Simulation summary

Vanadium at the aluminum position (11-fold site) in Cu2Al3 (P-3m1) (1 out of 18) was studied in optB86b-vdW (remark: doubtful: it includes the strain energy of another functional's geometry), where its substitution energy E_sub equals 0.77 eV.